Computed values

[DFT (r2SCAN)] Si on Ga's site near the interface of amorphous SiO2 on amorphous InGaZnO4, 0.7 Å into the amorphous InGaZnO4 from interface 2, at a site bonded to 4 O (remark: one site in one model; shallow levels aren't counted): stable charge q between the valence and conduction band edges of a-InGaZnO4 = 1 e
[HISS] La on Al's site near the interface of amorphous Al2O3 on amorphous InGaZnO4, 1.1 Å into the amorphous Al2O3 from interface 1 (remark: one site in one model; shallow levels aren't counted; includes a wider rearrangement of the stack): stable charge q between the valence and conduction band edges of a-InGaZnO4 = 0.00 e